{"formula": "MgZnSe2", "sg": "I-42d", "xc": "r²SCAN+rVV10", "mean longitudinal optical phonon energy ħω_LO [meV]": 36, "ε_static (polaron model input)": 7.9}
{"formula": "delafossite AgScO2", "sg": "R-3m, #166", "xc": "r2SCAN meta-GGA", "mean longitudinal optical phonon energy ħω_LO [meV]": 70}